kesterite Ag$_{2}$ZnSiSe$_{4}$ | HISS+SOC | theoretical minimum direct band gap 2.359 eV
ScRhPtAu (Pmmm) | r2SCAN-L (remark: doubtful: it includes the strain energy of another functional's geometry) | formation energy per atom -0.8 eV/atom
Sn$_{4}$GeTe$_{5}$ (I4) | PBEsol | lowest zone-centre optic mode frequency (negative when imaginary) 30.53 1/cm
Ta$_{8}$Hg (I4/mmm) | PET-MAD-S 1.6 (machine-learned potential) (remark: without LO-TO splitting) | highest phonon wavenumber at q = 0 (without LO–TO splitting) 174 1/cm
Y$_{2}$AsBi (P4/nmm) | PET-MAD-S 1.6 (machine-learned potential) | volume 32 A^3/atom
Pb$_{2}$SnSSe$_{2}$ (I4mm) | r2SCAN | formation energy per atom -0.6 eV/atom
MoCo (P4/mmm), (001) in-plane biaxial strain of +1% | BEEF-vdW | theoretical VBM–CBM gap 0.0 eV
B$_{5}$P$_{3}$AsSb (R3m), +3.6% shear deformation between [1$\bar{1}$00] and [0001] | HSE06 | theoretical VBM–CBM gap 0.5 eV
Ba$_{2}$Sr$_{2}$In$_{3}$GaAl$_{4}$ (I4mm) | PBEsol | volume 28 A^3/atom
Ba$_{2}$AuBi (Fm$\bar{3}$m), in the Ba$_{2}$AuSb lattice | PBEsol | theoretical VBM–CBM gap 0.4 eV
Sc$_{2}$GeSe (R$\bar{3}$m) | PBEsol | volume 20 A^3/atom
RbCdYBr$_{3}$Cl$_{3}$ (P1) | r2SCAN-L | mixing enthalpy with respect to P312 RbCdYBr$_{6}$ and P312 RbCdYCl$_{6}$ -1.890 meV per atom
VSe (P6$_{3}$/mmc) | MACE-MPA-0 (machine-learned potential) (remark: not the ground state; without LO-TO splitting) | highest phonon wavenumber at q = 0 (without LO–TO splitting) 205 1/cm
Ta$_{2}$WSiC$_{4}$ (P3m1) | OFR2 | formation energy per atom 0.1 eV/atom
Zr$_{4}$C$_{2}$SbP (P$\bar{6}$m2) | HISS | theoretical VBM–CBM gap 0.0 eV
Ga4Sn2TeS (I-4) | MN15 | theoretical minimum direct band gap 1.742 eV